DFT results

1. SiO2 (amorphous, Si-CH3 coverage 4.1 nm⁻²), etch step (*O)3Si(CH3) + HF(g) + H2O(g) → (*O)3SiF + CH4(g) + H2O(g) (HF replacing CH3, with H2O as the proton's relay), Si site, reactant r(Si-O) = 1.61, 1.64, 1.66 Å and r(Si-C) = 1.84 Å, rupture of the 1.84 Å bond, A_cell = 1.45 nm²: r2SCAN+rVV10 (remark: may include the release of crowding strain; one patch of a glass that a learned potential made; one site of one small amorphous model) equilibrium length of the product's new Si-F bond 1.58 Å